Computed values

We ran OFR2 on the (100) surface of Cr4Ru (I4/m) (12.8 Å film) and found that its surface energy is 3.15 J/m².

When a (0 1 0) slab of HgGa2Se2 (C2/m, #12) (d_slab = 5.6 Å) is calculated with HSE06 (remark: doubtful: it includes the strain energy of another functional's geometry), the surface energy is 0.48 J/m².

When a (11-20) slab of Sc4Ag2ZnGa (R-3m, #166) (d_slab = 4.7 Å) is calculated with r2SCAN, the surface energy is 1.33 J/m².

When the (11-20) surface of LaHfGe3 (P63/mmc) (6.4 Å film) is calculated with PET-MAD-S 1.6 (machine-learned potential), the surface energy is 1.32 J/m².

We ran vdW-DF2 on a (10-10) slab of Y3RuAl3Sn2 (P-62m, #189) (d_slab = 12.4 Å) (remark: doubtful: it includes the strain energy of another functional's geometry) and found that its surface energy is 0.90 J/m².

We ran HSE06 on the (11-20) surface of HfInSe2 (R3m) (7.2 Å film) (remark: doubtful: it includes the strain energy of another functional's geometry) and found that its surface energy is 0.57 J/m².

We ran HSE06 on a (11-20) slab of Ba2ZnAl (R3m, #160) (d_slab = 8.9 Å) (remark: doubtful: it includes the strain energy of another functional's geometry) and found that its surface energy is 0.49 J/m².

When a (1 0 1) slab of BeAg2I4 (I-42m, #121) (d_slab = 5.6 Å) is calculated with SCAN+rVV10 (remark: doubtful: it includes the strain energy of another functional's geometry), the surface energy is 0.15 J/m².